Computed values

rev-vdW-DF2//r2SCAN+rVV10 run on Mo(110) (clean surface), reaction Mo(NMe2)4 → Mo(NMe2)3* + NMe2* (Mo(NMe2)4 = tetrakis(dimethylamido)molybdenum) at a full inhibitor layer of bis(dimethylamino)dimethylsilane (bound by SiMe2(NMe2)2 → SiC6H17N2* + ½ H2; 2.0 per nm²), less one molecule per cell,, supercell area of 1.54 nm² (remark: not checked against measurements; from a constrained structure, not a true saddle; the inhibitors move aside, over an unknown barrier) finished: transition-state energy relative to the separated reactants = -1.12 eV, activation barrier relative to the adsorbed state = 0.30 eV, ΔE‡ shift of the TS level by the inhibitor (inhibited − uninhibited, best site on each) = 2.73 eV
r2SCAN run on fluorine interstitial (F_i) in a-In-Ga-Zn-O with In:Ga:Zn = 2:2:1, total charge -1, fluoride configuration, first shell of F: 3 In at 2.19, 2.25 and 2.56 Å (remark: a learned potential made the glass) finished: harmonic wavenumber of the highest localised defect vibration (host immobilised) = 319 cm⁻¹, Bader charge on that F atom = -0.80 e
r2SCAN+rVV10 run on Pca2₁ Hf0.25Zr0.75O2, zero stress, one Zr24Hf8O64 SQS supercell, best unconstrained minimum-energy path found for switching 32 f.u. (remark: not checked against measurements; its saddle is one of uniform reversal) finished: activation barrier for ferroelectric switching = 51.1 meV per formula unit
transition-state theory on ωB97M-V//r2SCAN+rVV10 run on hydroxylated m-ZrO2(-111) slab carrying 4.5 bridging OH per nm², H2 adsorbed on a full inhibitor layer of bis(dimethylamino)dimethylsilane (bound by SiMe2(NMe2)2 + H* → SiC4H12N* + C2H7N; 2.3 per nm²), 1.33 nm² supercell, gas pressure 10 Pa (remark: r2SCAN+rVV10 missed its lab check on layers' densities and losses) finished: log10 θeq of the intact molecule at 250 °C, neglecting reactions = -8.3
rev-vdW-DF2 run on CH3NH2(ads) → CH3NH(ads) + H(ads) on Si-terminated C54-phase TiSi2(111) (remark: not checked against measurements) finished: energy of reaction with all species adsorbed separately = -0.36 eV
DD-PBE0 run on V_O in a-InGaZnO4 (cooling rate 270 K/ps), site mean (remark: a learned potential made the glass; not checked against measurements) finished: lowest vacancy hopping barrier for a single hop in the +2 charge state = 0.68 eV
PBEsol on HSE06 geometries run on zinc blende Si0.5Ge0.5, nearest-neighbor H_i–V_Si pair, an ordered alloy, charge 0, spin 1/2, about Cs symmetry, nucleus: Ge with 3 Si at 2.40 to 2.50 Å and 1 H at 2.75 Å, 3.71 Å from the atom with the most spin, mean of 2 alike finished: N↑ − N↓ in the atom's Voronoi cell = 0.034 electrons
r2SCAN+rVV10 run on short-circuited ZrN(111)/Pca2_1-HfO2(001)/ZrN(111) heterostructure with each electrode terminated by its Zr plane, 8 cation layers thick, rock-salt ZrN strained to match the film, abrupt interfaces, single domain, polarization referenced to cubic fluorite, layers numbered from the interface the polarization points away from (remark: not checked against measurements; the electrode is strained by up to 6.9%) finished: out-of-plane polar shift between the cation and anion sublattices at cation layer 2 = 0.25 angstrom, out-of-plane polar shift between the cation and anion sublattices at cation layer 3 = 0.26 angstrom, out-of-plane polar shift between the cation and anion sublattices at cation layer 4 = 0.27 angstrom, out-of-plane polar shift between the cation and anion sublattices at cation layer 5 = 0.27 angstrom, out-of-plane polar shift between the cation and anion sublattices at cation layer 6 = 0.26 angstrom, out-of-plane polar shift between the cation and anion sublattices at cation layer 7 = 0.26 angstrom
ωB97M-V//ωB97X-D3(BJ) run on I⁻ + HfI2⁺ ion-pair channel of gas-phase HfI3 under electron impact (remark: not checked against measurements) finished: thermodynamic threshold (T = 0 K) = 7.97 eV
r2SCAN run on amorphous In-Ga-Zn oxide (In:Ga:Zn = 4:1:1), O atom (bonded to 2 In and 2 Zn at 1.89 to 2.17 Å), defect-free, quenched sample 1 (remark: such values missed their lab check; a learned potential made the glass) finished: electric quadrupole coupling constant C_Q of the O-17 nucleus = 2.46 MHz, electric field gradient asymmetry parameter = 0.67
r2SCAN+rVV10//rev-vdW-DF2 run on sublimation 1/2 Ga2(hmds)2(Me)2(NH2)2(s) → GaC7H23N2Si2(g), P21/c molecular crystal with 2 formula units in the primitive unit cell (remark: the same calculation in rev-vdW-DF2 missed its lab check on differences between like compounds) finished: electronic energy change on sublimation (no vibrational terms) = 176.5 kJ/mol, enthalpy of sublimation at 298 K, estimated as the static sublimation energy minus 2RT = 171.6 kJ/mol
r2SCAN run on TiN (Fm-3m), W on Ti's site at the top of the slip by 1/2[1-10] on (110) finished: Bader charge on W at the site closest to the fault plane = 1.50 e, nearest-neighbor distance of W on the site nearest the fault plane = 2.002 angstrom, Bader charge on W in the bulk-like region far from the fault = 1.76 e, W nearest-neighbour distance far from the fault plane = 2.147 angstrom, relaxation volume Ω_rel in the bulk-like region distant from the fault = 1.0 Å³
optB88-vdW//rev-vdW-DF2 run on reaction Al(N(CH3)2)I* → AlI* + N(CH3)2* on Al-terminated θ-CuAl2(001) (remark: this method puts whole depositions too far uphill) finished: energy of reaction with all species adsorbed separately = 0.73 eV
HSE06 on r2SCAN+rVV10 geometries run on La-Ta co-doped m-ZrO2 (P21/c), 6.25 cat% La and 6.25 cat% Ta, stress-free, Zr28La2Ta2O64 SQS supercell, one configuration (remark: not checked against measurements) finished: calculated band gap Eg (counting any defect levels) = 5.10 eV
rev-vdW-DF2//r2SCAN+rVV10 run on amorphous Al2O3 with 7.2 OH per nm², inhibitor layer of dichlorodimethylsilane (bound by SiMe2Cl2 + H* → SiC2H6Cl* + HCl), 1.11 nm² cell (remark: r2SCAN+rVV10 missed its lab check on layers' densities and losses; one patch of a glass that a learned potential made; the slab has a lower form) finished: θ_sat, until sites run out or further molecules gain over 1.0 eV less than the first = 3.6 molecules per nm²
CCSD(T)//ωB97X-D3(BJ) run on gas-phase DEA reaction GaClBr2 + e⁻ → GaBr2⁻ + Cl (remark: not checked against measurements) finished: thermodynamic threshold (T = 0 K) = 0.92 eV
ωB97M-V/C-PCM//B3LYP-D4 run on aqueous Y-O scission with OH⁻ as the etching species (Y(OH)F(H2O)-OY(OH)2(H2O) cluster for Y2O3), 3 additional explicit water molecules, 1 M etchant, hydrolysis (remark: this method missed its lab check; includes the metal's uptake of water; the metal may hold too few waters; forms with a further bridge, which can be much lower, were left out) finished: free energy of the pre-reaction complex with respect to the isolated reactants at 25 °C = -157.5 kJ/mol, ΔG‡ (Y–O cleavage, 25 °C, vs. separated reactants) = -104.3 kJ/mol, ΔG(separated reactants → product complex) at 25 °C = -97.4 kJ/mol
ωB97M-V//ωB97X-D3(BJ) run on the gas-phase dissociation SiH2(thf)⁻ (in loosely held pieces) → SiH2⁻ + THF, thf: tetrahydrofuran (remark: not checked against measurements) finished: ΔE of dissociation at 0 K = 0.29 eV
DD-r2SCAN run on β-Si3N4, nearest-neighbor V_N–Mg_Si pair, lowest-energy structure taken separately for each charge (remark: the supercell may bias an open shell's anisotropy; not checked against measurements) finished: sensitivity of the defect formation energy to biaxial tensile strain in the (001) plane, charge state -2, electron chemical potential at the VBM = -169 meV/%, lowest slope of formation energy vs. tensile strain among defect orientations, uniaxial stress along [100], charge -2, Fermi level at the valence band maximum = -134 meV/%, strain coefficient of the formation energy (tension positive) for uniaxial loading along [100] with free lateral relaxation, most positive over orientations, charge -2, Fermi level at EV = 12 meV/%
r2SCAN-D4//ωB97X-D3(BJ) run on gas-phase dissociation InMe2(OSiH3) → InMe(OSiH3) + CH3 (remark: not checked against measurements) finished: ΔE_diss(0 K) = 2.35 eV
transition-state theory on optB88-vdW//r2SCAN+rVV10 (no better than guessing on published processes) run on bare copper(111) versus amorphous HfO2, OH coverage 6.7 nm⁻², initial uptake of (cyclopentadienyl)tris(dimethylamido)hafnium after the inhibitor butanethiol (100 Pa; a full layer wherever it stays), partial pressure of the precursor: 10 Pa (remark: r2SCAN+rVV10 missed its lab check on sticking probabilities; first steps on ideal surfaces, not a film's selectivity; one patch of a glass that a learned potential made; this approach missed its lab check on selectivity; uptake on Cu(111) is rough; uptake on HfO2 may be too low) finished: log10[uptake rate on Cu(111) / uptake rate on HfO2] at 150 °C = -17.6, log10[uptake rate on Cu(111) / uptake rate on HfO2] at 250 °C = -14.6
r2SCAN+rVV10 run on initially bare bixbyite In2O3(111), after adsorbing 20.3 H per nm², 1.78 nm² cell (remark: a rebuilt layer, which a real surface needn't reach; electrons probably enter the slab's conduction band, so it's sensitive to the cell and method; from a provisional projection) finished: ICOHP_avg,before of retained In–O back bonds for surface In that ends up bonded to 1 added H = -3.69 eV, mean ICOHP of the intact In–O back bonds after modification, for surface In bonded to 1 added H = -3.25 eV
r2SCAN-D4//ωB97X-D3(BJ) run on gas-phase dissociative ionization e⁻ + ZrCpF2 → ZrCpF⁺ + F + 2 e⁻ (remark: not checked against measurements) finished: thermodynamic threshold (T = 0 K) = 12.85 eV
r2SCAN run on amorphous multicomponent oxide with In, Ga and Zn cations in a mole ratio of 1:1:2, O atom (bonded to 1 Ga and 2 Zn; to 2 Ga and 1 Zn without the defect; 3.53 Å from the defect) at an O vacancy (charge 0; the missing O was bonded to 2 Ga and 1 Zn; nearest metals Ga at 1.4 Å, Ga at 1.4 Å, Zn at 2.1 Å, In at 3.1 Å and Zn at 3.2 Å) (remark: not checked against measurements; a learned potential made the glass; with the core hole its sign may differ) finished: initial-state contribution to the O 1s binding energy shift from the average over O atoms in the defect-free film = -0.43 eV, O 1s binding energy shift in the initial-state approximation, relative to the same atom without the defect = -0.20 eV
r2SCAN + transition-state theory with r2SCAN vibrations run on Ni5Al3 (Cmmm), 0.2 at.% Al excess, a < b (remark: this method missed its lab check on diffusion in compounds; a lower path may exist) finished: activation energy for net-transport (non-tracer) diffusion of Ni along the c axis at 300 °C = 2.87 eV, base-10 logarithm of the net-transport diffusion coefficient of nickel along [001], as distinct from its tracer value, in cm²/s at 100 °C = -40.6, base-10 logarithm of the net-transport diffusion coefficient of nickel along [001], as distinct from its tracer value, in cm²/s at 300 °C = -27.1, base-10 logarithm of the net-transport diffusion coefficient of nickel along [001], as distinct from its tracer value, in cm²/s at 400 °C = -23.4, frequency factor D0 for net transport of nickel along c, as distinct from tracer diffusion = 0.01 cm²/s, Va of D_Ni parallel to the c-axis (net-transport diffusivity, not tracer) = 0.87 atomic volumes
RPBE//rev-vdW-DF2 run on Al(Me-amd)Cl adsorbed on Al/Ni-terminated NiAl(110), Me-amd: N,N'-dimethylacetamidinate (remark: the same calculation in rev-vdW-DF2 missed its lab check) finished: formation energy relative to Al(s), CH4(g), NH3(g), HCl(g) and H2(g) = 2.90 eV
HSE06 run on wurtzite GaN alloyed with Zn and Ta at 8.33% and 4.17% of the cation sites, respectively, zero pressure, one Ga42Zn4Ta2N48 SQS, single-domain state (remark: not checked against measurements) finished: stiffness coefficient C11 = 343 GPa, stiffness coefficient C12 = 131 GPa, stiffness coefficient C13 = 101 GPa, stiffness coefficient C33 = 366 GPa, stiffness coefficient C44 = 93 GPa
ωB97M-V//ωB97X-D3(BJ) run on gas-phase dissociation AlMe2(AsH3) → AlMe2 + AsH3 (remark: not checked against measurements) finished: ΔE_diss(0 K) = 0.23 eV
r2SCAN+rVV10 on r2SCAN geometries run on excess Cu atom in non-crystalline GeO2, lowest-energy site per supercell, averaged over supercells (remark: not checked against measurements; a learned potential made the glass) finished: charge-state transition level (+2/+1) referenced to the VBM = 1.19 eV, charge-state transition level (+1/0) referenced to the VBM = 3.19 eV, charge-state transition level (0/−1) referenced to the VBM = 3.20 eV
rev-vdW-DF2 run on substitutional O on one Si site 1.5 Å below the Si-terminated CoSi2(111) surface (remark: this method missed its lab check on pure metals; the thin clean slab is slightly more stable with its upper planes slid; metastable, as the impurity lies over 1 eV lower away from the site) finished: ΔE for host + H2O(g) → host with O replacing one Si + H2(g) + Si(s) = 3.50 eV
ωB97M-V//ωB97X-D3(BJ) run on gas-phase dissociative electron attachment e⁻ + GeH(NMe2) → Ge(NMe2)⁻ + H (remark: not checked against measurements; a ground state's spin is unsure) finished: thermodynamic threshold (T = 0 K) = 2.68 eV
LDA run on Ge-doped t-Hf0.5Zr0.5O2 (P42/nmc, 6.25% Ge on cation sites), epitaxially strained to the (001) plane of the polar phase at +2% biaxial strain, in its own lowest-energy orientation, single Hf15Zr15Ge2O64 SQS (remark: not checked against measurements; the tetragonal cell is distorted, and is tetragonal only on average) finished: calculated band gap Eg (counting any defect levels) = 4.12 eV